r2SCAN+rVV10 gives Hf(NEtMe)4 adsorbed on α-quartz SiO2(0001) with 9.7 geminal silanols per nm² (undissociated, 0.70 molecules/nm²) (remark: at best metastable, as a reacted form is lower in r2SCAN+rVV10) a d_min(Hf_ads···O_surf), nonbonded of 3.64 Å and a largest Hf-N bond length change upon adsorption of 0.011 Å.